According to r2SCAN, Cs4Sr4AsPBi2 [I4mm] (remark: without LO-TO splitting) has a highest zone-center phonon frequency of 186 cm-1.
At the r²SCAN+D4 level, InAlGa2P2Bi2 [Amm2] shows a density of states within about 0.4 eV of the Fermi level of 0.069 states/eV per atom.
According to PET-OMat-S (machine-learned potential), the Sc-Cu-In compound ScCu4In [F-43m] ([001] axis strained uniaxially by +0.8%) has a lowest optical phonon at the zone centre (negative if imaginary) of 98.63 cm⁻¹.
According to r2SCAN, the Ti-Rh-In compound TiRh2In [P4/mmm] has a resistivity times mean free path, ρλ (in the basal plane) of 10.21 10⁻¹⁶ Ω m².
According to r2SCAN, Li5H4F [R-3m] has a lowest optical phonon at the zone centre (negative if imaginary) of 140.5 cm⁻¹.
At the MACE-MPA-0 (machine-learned potential) level, Sr2CaAl [P4/mmm] shows a bulk modulus of 22 GPa.
According to PBEsol, LuGaAl2Se6 [R3m] has a hole mass (harmonic mean over directions) of 0.448 m_e, a shear modulus (Hill average) of 17.28 GPa, a Young's modulus (Hill average) of 43.74 GPa, an elastic constant C11 of 94.32 GPa and an elastic constant C12 of 29.60 GPa.
At the PBEsol+SOC level, InAl3AsP3 [Amm2] (remark: without LO-TO splitting) shows a highest zone-center phonon frequency of 414 cm-1.
According to PBEsol, cadmium copper zinc selenide (CdCu2Zn2Se5) [R3m] has a formation energy of -0.38 eV/atom.
At the PBEsol level, BaCdAsH [P4/nmm] shows a hole mass (harmonic mean over directions) of 0.280 m_e, a shear modulus (Hill average) of 25.44 GPa, a Young's modulus (Hill average) of 63.05 GPa, an elastic constant C11 of 102.1 GPa and an elastic constant C12 of 20.51 GPa.
At the r²SCAN+D3(BJ) level, NaO2Cl [C2/c] (+0.5% uniaxial strain along [001]) shows a volume of 14.3 Å³/atom.
According to BEEF-vdW, Ir2In3 [P-3m1] has a volume of 20.3 Å³/atom.